Simulation summary

1. trigonal Ni2Al3 (space group P-3m1), D5_13, shear on the (10-11) plane in the [-12-10] direction, remaining stresses relaxed to zero: PBEsol (remark: the indices depend on the axes' setting, which may be turned 180° about c from the usual one) shear component of the Cauchy stress at an imposed shear strain of 21% 14.9 GPa, shear component of the Cauchy stress at an imposed shear strain of 24.5% 15.7 GPa, shear component of the Cauchy stress at an imposed shear strain of 26.4% 15.9 GPa, shear component of the Cauchy stress at an imposed shear strain of 28% 15.8 GPa, shear component of the Cauchy stress at an imposed shear strain of 29.8% 15.4 GPa, shear component of the Cauchy stress at an imposed shear strain of 31.5% 14.6 GPa
2. hexagonal zirconium (Zr) (space group P63/mmc), shear plane (0001), shear direction [1-100], remaining stresses zero: r2SCAN shear component of the Cauchy stress at an imposed shear strain of 17.5% 3.84 GPa, shear component of the Cauchy stress at an imposed shear strain of 19.2% 3.74 GPa, shear component of the Cauchy stress at an imposed shear strain of 21% 3.28 GPa
3. gallium arsenide (GaAs) (space group F-43m), ordered alloy formed by replacing 1 out of every 8 Ga atoms with Al, Ga7AlAs8 (F-43m), uncharged cell, pure shear stress on (111) along [11-2], other stresses zero: RPBE shear component of the Cauchy stress at an imposed shear strain of 1.4% 0.45 GPa, shear component of the Cauchy stress at an imposed shear strain of 3.5% 1.09 GPa, shear component of the Cauchy stress at an imposed shear strain of 7% 2.06 GPa, shear component of the Cauchy stress at an imposed shear strain of 10.5% 2.89 GPa, shear component of the Cauchy stress at an imposed shear strain of 14% 3.60 GPa, shear component of the Cauchy stress at an imposed shear strain of 17.5% 4.18 GPa
4. cubic gallium antimonide (GaSb) (space group F-43m), relaxed (111)[11-2] shear, constant hydrostatic P = 4 GPa, stress and strain measured from the pressurized state: RPBE shear component of the Cauchy stress at an imposed shear strain of 1.4% 0.35 GPa, shear component of the Cauchy stress at an imposed shear strain of 3.5% 0.82 GPa, shear component of the Cauchy stress at an imposed shear strain of 7% 1.54 GPa, shear component of the Cauchy stress at an imposed shear strain of 10.5% 2.13 GPa, shear component of the Cauchy stress at an imposed shear strain of 14% 2.59 GPa, shear component of the Cauchy stress at an imposed shear strain of 17.5% 2.90 GPa
5. cubic ceria (CeO2) (space group Fm-3m), fluorite structure, (001)[100] shear, other stress components relaxed: r2SCAN (remark: past the first instability in r2SCAN) shear component of the Cauchy stress at an imposed shear strain of 49% 16.4 GPa
6. cubic boron arsenide (BAs) (space group F-43m), shear plane (110), shear direction [1-10], remaining stresses zero: RPBE shear component of the Cauchy stress at an imposed shear strain of 21% 17.6 GPa, shear component of the Cauchy stress at an imposed shear strain of 24.5% 19.2 GPa, shear component of the Cauchy stress at an imposed shear strain of 28% 20.3 GPa, shear component of the Cauchy stress at an imposed shear strain of 31.5% 21.2 GPa, shear component of the Cauchy stress at an imposed shear strain of 35% 21.7 GPa, shear component of the Cauchy stress at an imposed shear strain of 38.5% 22.1 GPa
7. orthorhombic nickel germanide (NiGe) (space group Pnma), MnP prototype, b < a < c setting, pure shear stress on (101) along [010], other strains free to relax: RPBE shear component of the Cauchy stress at an imposed shear strain of 1.4% 1.13 GPa, shear component of the Cauchy stress at an imposed shear strain of 3.5% 2.78 GPa, shear component of the Cauchy stress at an imposed shear strain of 7% 5.12 GPa, shear component of the Cauchy stress at an imposed shear strain of 8.8% 5.93 GPa, shear component of the Cauchy stress at an imposed shear strain of 10.5% 6.46 GPa, shear component of the Cauchy stress at an imposed shear strain of 11.9% 6.32 GPa